First-principles data

V4C3 [R-3m]; RPA@r2SCAN; ΔE (vs. Cmmm phase): 0.82 meV/atom
Cu1 Pt3 [I4/mmm]; MEAM (force field); ΔE (vs. Cmmm phase): -10.54 meV/atom
Al1 V1 [Pmma]; PET-MAD-S 1.6 (machine-learned potential); ΔE (vs. Cmmm phase): -2.53 meV/atom
O5 Ta2 [Pbam]; LDA; ΔE (vs. Cmmm phase): 133.2 meV/atom
Mo1 W1 [Fd-3m]; HSE06 (remark: doubtful: it includes the strain energy of another functional's geometry); ΔE (vs. Cmmm phase): 5.01 meV/atom